Calculated properties

Calculations on monoclinic ordered Al₀.₃₇₅In₀.₆₂₅N (No. 8) with PET-OMat-S (machine-learned potential) yield an energy of mixing ΔE_mix (reference states: InN and AlN, both in space group P63mc) of 48.09 meV atom⁻¹.